Calculated properties

formula, symmetry, theory, remark, polycrystalline longitudinal sound velocity [km s⁻¹], "speed of sound (shear waves, polycrystal) [km s⁻¹]", θD from elastic constants [K]
triclinic As1 Mg4 P7 Sr1, P1, PBEsol, -, 5.964, 3.495, 427.2
Ti2Cu3, C2/m, PBEsol, -, 5.444, 2.598, 366.3
cubic Ir1 Si1 Ta1, F-43m, PET-MAD-S 1.6 (machine-learned potential), -, 5.081, 2.670, 343.0
cubic Ba2 O6 Ru1 Zn1, Fm-3m, PBEsol, not the ground state, 5.679, 2.978, 423.3
cubic Bi1 Hg1 Li1 Mg1, F-43m, PBEsol, -, 2.994, 1.675, 197.7
monoclinic Al1 In4 P3 Sb2, Cm, PBEsol, -, 4.401, 2.402, 263.9
Al3GaP2Sb2, C2, PET-OMAD-S+D3(BJ) (machine-learned potential), -, 5.372, 2.956, 342.7
monoclinic Al2 B4 Cr3 Mn1, Cm, r2SCAN, -, 9.623, 6.003, 940.5
orthorhombic As1 In6 P5, Pmm2, PBEsol, -, 4.655, 2.523, 283.5
triclinic As1 Be1 Ge2 Mg1 P3, P1, r2SCAN, -, 6.221, 3.586, 434.5
CuInAl4O8, F-43m, PBEsol, -, 7.306, 3.364, 524.7
Cu3Au-type TiIr3, -, PET-OMAD-S (machine-learned potential), -, 5.404, 3.145, 430.4
cubic Mo3 Rh1, Pm-3n, PET-OMAD-S (machine-learned potential), -, 5.927, 2.878, 391.1
cubic Ag1 Cu4 Ta1, F-43m, EAM (force field), -, 4.218, 2.172, 303.3
tetragonal Cu2 Fe1 Pt1, P4mm, PBEsol, -, 4.855, 2.505, 360.8
MgAl2Se4, Fd-3m, MACE-MPA-0 (machine-learned potential), -, 4.862, 2.447, 289.3
cubic Cr2 V1 W1, Fm-3m, PET-OMAD-S (machine-learned potential), -, 5.717, 2.840, 406.5
monoclinic La1 Li1 Na1 Sc1 Te4, P2/m, PBEsol, -, 3.396, 1.942, 209.1
TaNi2In, Fm-3m, PET-OMat-S (machine-learned potential), -, 4.640, 2.152, 294.6
monoclinic Li2 P1 Rb1 S3 Se1, Cm, PBEsol, -, 4.120, 2.257, 264.9
cubic Ag1 Al1 In1 La1, F-43m, LDA, -, 3.282, 0.616, 74.64
monoclinic Mn1 Ni10 Pd1, C2/m, PBEsol, -, 6.105, 3.273, 490.4
tetragonal Al1 Ba6 Ga1 O10, I-42m, PBEsol, -, 4.554, 2.441, 318.6
Zr3TiCo4Si4, I4mm, PBEsol, -, 6.902, 3.934, 536.8